Crystal, Space group, Case, Method, Remark, Result
Fe2CrSi, Fm-3m, "(110) surface, ending in Fe2CrSi over Fe2CrSi", r²SCAN, -, calculated E_gap at the surface 0.00 eV
InLi4AsO6, C2, substitutional magnesium on the indium site, r2SCAN with HSE06 band edges, further charges may be stable, "E_ZPL (electron capture, initial charge 0) 3.66 eV; dFC (electron capture, initial charge state 0) 1.32 eV; mean energy of the phonons coupled to electron capture by a center of charge 0 68 meV; lower limit on the Huang–Rhys factor for electron capture by a center of charge 0 19.5; classical barrier height Eb for radiationless electron capture at defect charge 0 1.03 eV; emission peak energy for radiative electron capture in charge state 0 2.33 eV"
Tb6FeSb2, P-62m, "(11-20) surface, ending in Tb over 2 Tb", r2SCAN+rVV10, -, electron work function 3.16 eV
W2MnSe2S4(100), Pc, "outermost layer Se, subsurface Mn, from the bulk band edges", r2SCAN+rVV10, -, EA 4.53 eV